Computed values

Ru(0001)-(2×2) with 0.25 ML of O in hcp sites, surface Ru atom (bonded to 9 Ru, and to F of the adsorbate; 1.2 Å below the adsorbate-free surface's top heavy atom; one of 3 alike) beside reacted SF6 (split into F3S (with no bond to the surface) and 3 × F (on Ru)), 0.99 nm⁻² coverage | RPBE ΔSCF on r2SCAN+rVV10 geometries (remark: its lab check passed, but had no case like this; other products may be lower) | Ru 3d5/2 binding energy (referenced to the Fermi level, calibrated to one measured line) 280.03 eV | binding energy offset of the ruthenium 3d5/2 photoemission peak from the substrate's own peak 0.04 eV